## ScIrCoGe (space group F-43m)
r2SCAN results
atomic volume: 14 Å^3/atom

## ScSH (space group P-6m2)
PET-OMAD-S (machine-learned potential) results
atomic volume: 12 Å^3/atom

## tetragonal Fe4IrAl5 (space group P4/mmm, tetragonal)
SevenNet-l3i5 (machine-learned potential) results
atomic volume: 12 Å^3/atom

## rhombohedral V4IrNi3 (space group R-3m, rhombohedral), at 1.5 GPa
r2SCAN results
remark: doubtful
atomic volume: 12 Å^3/atom